Computed values

Calculations on CaSn2Sb2 (P-3m1) (on the lattice of CaZn2Sb2) with DFT (PBEsol) yield an average nearest-neighbor distance of 2.887 Å and a ⟨d⟩ from the Sn site to its 4 NNs of 2.965 Å. With DFT (PBEsol), we obtain for cubic TiZr₃C₄ (No. 221) an atomic volume of 12 A^3/atom.